Crystal  Space group  Method  Surface energy [J/m2]
LaSbS (111) surface  P21/m, #11  r2SCAN+rVV10  0.8